Formula; Case; Theory; Remark; Initial-state average ICOHP of the back bonds to Ti left unbroken, for surface O that gains 1 added H neighbors [eV]; Bond-averaged ICOHP for intact back bonds from surface O with 1 added H to neighboring Ti, after modification [eV]
hydroxylated anatase TiO2(001), with 4.7 terminal OH per nm², after adsorbing 1.6 HCl per nm²; 1.28 nm² cell; r²SCAN+rVV10; from a provisional projection; -6.21; -3.20